When rhombohedral SnGe8C (R3m) is calculated with PBEsol, the N(E) within ~0.2 eV of EF is 0.104 states/eV per atom.